{"formula": "MnNi3Ga", "sg": "Cmmm", "xc": "r2SCAN meta-GGA", "density [g/cm3]": 8.64, "energy above the lowest-energy combination of other phases [meV/atom]": 22, "E_coh per atom [eV atom⁻¹]": 4.31, "DOS at E_F [per eV per atom]": 0.39}
{"formula": "Sr5ZnTl4", "sg": "P4/mmm", "xc": "r2SCAN meta-GGA", "density [g/cm3]": 6.69, "energy above the lowest-energy combination of other phases [meV/atom]": 17, "E_coh per atom [eV atom⁻¹]": 2.32, "DOS at E_F [per eV per atom]": 0.55}
{"formula": "Sr2NiSi", "sg": "Pmmn", "xc": "r2SCAN meta-GGA", "density [g/cm3]": 4.05, "energy above the lowest-energy combination of other phases [meV/atom]": 88, "E_coh per atom [eV atom⁻¹]": 3.56, "DOS at E_F [per eV per atom]": 0.42}
{"formula": "Th5Sc3", "sg": "P4/mmm", "xc": "r2SCAN meta-GGA", "density [g/cm3]": 9.07, "energy above the lowest-energy combination of other phases [meV/atom]": 50, "E_coh per atom [eV atom⁻¹]": 5.17, "DOS at E_F [per eV per atom]": 1.28}
{"formula": "BaMnAsF", "sg": "P4/nmm", "xc": "r2SCAN meta-GGA", "density [g/cm3]": 5.44, "energy above the lowest-energy combination of other phases [meV/atom]": -30, "E_coh per atom [eV atom⁻¹]": 4.48}
{"formula": "LuPdGa", "sg": "Pnma", "xc": "r2SCAN meta-GGA", "density [g/cm3]": 10.44, "energy above the lowest-energy combination of other phases [meV/atom]": -51, "E_coh per atom [eV atom⁻¹]": 4.67, "DOS at E_F [per eV per atom]": 0.50}
{"formula": "MgCd7Se8", "sg": "F-43m", "xc": "r2SCAN+rVV10", "density [g/cm3]": 5.33, "energy above the lowest-energy combination of other phases [meV/atom]": 5, "E_coh per atom [eV atom⁻¹]": 2.86}
{"formula": "GdMgGaO4", "sg": "Pnma", "xc": "r2SCAN meta-GGA", "density [g/cm3]": 6.93, "energy above the lowest-energy combination of other phases [meV/atom]": 86, "E_coh per atom [eV atom⁻¹]": 5.73}
{"formula": "Na2MgGeTe4", "sg": "I-42m", "xc": "r2SCAN meta-GGA", "density [g/cm3]": 4.50, "energy above the lowest-energy combination of other phases [meV/atom]": 34, "E_coh per atom [eV atom⁻¹]": 2.83}
{"formula": "Sc5Si2Sb2", "sg": "Cmce", "xc": "r2SCAN+rVV10", "density [g/cm3]": 4.54, "energy above the lowest-energy combination of other phases [meV/atom]": -29, "E_coh per atom [eV atom⁻¹]": 5.03, "DOS at E_F [per eV per atom]": 0.73}
{"formula": "C2N2", "sg": "Pbca", "xc": "r2SCAN+rVV10", "density [g/cm3]": 1.35, "energy above the lowest-energy combination of other phases [meV/atom]": 748, "E_coh per atom [eV atom⁻¹]": 5.52}
{"formula": "Sr3YIr8", "sg": "R3m", "xc": "r2SCAN meta-GGA", "density [g/cm3]": 13.97, "energy above the lowest-energy combination of other phases [meV/atom]": 41, "E_coh per atom [eV atom⁻¹]": 6.00, "DOS at E_F [per eV per atom]": 0.72}
{"formula": "Ti2TaTl", "sg": "P4/mmm", "xc": "r2SCAN meta-GGA", "density [g/cm3]": 10.76, "energy above the lowest-energy combination of other phases [meV/atom]": 15, "E_coh per atom [eV atom⁻¹]": 4.89, "DOS at E_F [per eV per atom]": 0.74}
{"formula": "ZnAlSbTe", "sg": "R3m", "xc": "r2SCAN+rVV10", "density [g/cm3]": 4.95, "energy above the lowest-energy combination of other phases [meV/atom]": 9, "E_coh per atom [eV atom⁻¹]": 3.06}
{"formula": "Tb2SeS2", "sg": "Immm", "xc": "r2SCAN meta-GGA", "density [g/cm3]": 5.47, "energy above the lowest-energy combination of other phases [meV/atom]": -1}
{"formula": "Ti3GeO", "sg": "Cmcm", "xc": "r2SCAN meta-GGA", "density [g/cm3]": 5.79, "energy above the lowest-energy combination of other phases [meV/atom]": 6, "E_coh per atom [eV atom⁻¹]": 5.70, "DOS at E_F [per eV per atom]": 0.46}
{"formula": "TbAg3Te3", "sg": "R-3", "xc": "r2SCAN+rVV10", "density [g/cm3]": 7.58, "energy above the lowest-energy combination of other phases [meV/atom]": 7}
{"formula": "AgHg2GaS4", "sg": "I-42m", "xc": "r2SCAN+rVV10", "density [g/cm3]": 6.29, "energy above the lowest-energy combination of other phases [meV/atom]": 24, "E_coh per atom [eV atom⁻¹]": 2.91}
{"formula": "Mg2Si2AsP3", "sg": "C2", "xc": "r2SCAN meta-GGA", "density [g/cm3]": 2.64, "energy above the lowest-energy combination of other phases [meV/atom]": 3, "E_coh per atom [eV atom⁻¹]": 3.72}
{"formula": "TiNb4In", "sg": "C2/m", "xc": "r2SCAN meta-GGA", "density [g/cm3]": 8.05, "energy above the lowest-energy combination of other phases [meV/atom]": 89, "E_coh per atom [eV atom⁻¹]": 5.48, "DOS at E_F [per eV per atom]": 1.00}
{"formula": "silicon ditelluride", "sg": "R-3m", "xc": "optB86b-vdW", "density [g/cm3]": 5.63, "energy above the lowest-energy combination of other phases [meV/atom]": 79, "DOS at E_F [per eV per atom]": 0.56, "experimental value": "SiTe2 (CdI2 type, P-3m1): density 4.39 g/cm³ (pycnometry)"}
{"formula": "KGaTe2", "sg": "I-42d", "xc": "r2SCAN+rVV10", "density [g/cm3]": 4.29, "energy above the lowest-energy combination of other phases [meV/atom]": 51, "E_coh per atom [eV atom⁻¹]": 3.01}
{"formula": "CrSBr", "sg": "F-43m", "xc": "r2SCAN meta-GGA", "density [g/cm3]": 4.02, "energy above the lowest-energy combination of other phases [meV/atom]": 37, "E_coh per atom [eV atom⁻¹]": 3.63, "experimental value": "CrSBr (Pmmn): density 4.099 g/cm³ (single crystal, 294 K, X-ray density, single-crystal X-ray diffraction)"}
{"formula": "2H-tantalum diselenide", "sg": "P63/mmc", "xc": "rev-vdW-DF2", "density [g/cm3]": 8.43, "energy above the lowest-energy combination of other phases [meV/atom]": 5, "DOS at E_F [per eV per atom]": 0.93, "experimental value": "density 8.66 g/cm³ (2H)"}
{"formula": "CaZn2Sb2", "sg": "P-3m1", "xc": "r2SCAN meta-GGA", "density [g/cm3]": 5.40, "energy above the lowest-energy combination of other phases [meV/atom]": -42, "E_coh per atom [eV atom⁻¹]": 2.58}
{"formula": "Rh2SnSb", "sg": "Pmc21", "xc": "r2SCAN meta-GGA", "density [g/cm3]": 9.97, "energy above the lowest-energy combination of other phases [meV/atom]": -22, "E_coh per atom [eV atom⁻¹]": 4.70, "DOS at E_F [per eV per atom]": 0.17}
{"formula": "Sr2PtSi3", "sg": "P6/mmm", "xc": "r2SCAN meta-GGA", "density [g/cm3]": 5.47, "energy above the lowest-energy combination of other phases [meV/atom]": -48, "E_coh per atom [eV atom⁻¹]": 4.70, "DOS at E_F [per eV per atom]": 0.41}
{"formula": "LaNbSi", "sg": "P4/nmm", "xc": "rev-vdW-DF2", "density [g/cm3]": 6.36, "energy above the lowest-energy combination of other phases [meV/atom]": 32, "DOS at E_F [per eV per atom]": 0.69}
{"formula": "Ti3CBi", "sg": "Cmcm", "xc": "r2SCAN meta-GGA", "density [g/cm3]": 7.49, "energy above the lowest-energy combination of other phases [meV/atom]": -9, "E_coh per atom [eV atom⁻¹]": 5.38, "DOS at E_F [per eV per atom]": 0.57}
{"formula": "La6Ir3Sn", "sg": "P21/m", "xc": "r2SCAN meta-GGA", "density [g/cm3]": 8.31, "energy above the lowest-energy combination of other phases [meV/atom]": 19, "E_coh per atom [eV atom⁻¹]": 5.60, "DOS at E_F [per eV per atom]": 0.69}
{"formula": "AuAlSeS", "sg": "I212121", "xc": "r2SCAN meta-GGA", "density [g/cm3]": 6.20, "energy above the lowest-energy combination of other phases [meV/atom]": 134, "E_coh per atom [eV atom⁻¹]": 3.76}
{"formula": "Ge2Te3", "sg": "Cc", "xc": "r2SCAN+rVV10", "density [g/cm3]": 5.42, "energy above the lowest-energy combination of other phases [meV/atom]": 99, "E_coh per atom [eV atom⁻¹]": 3.08}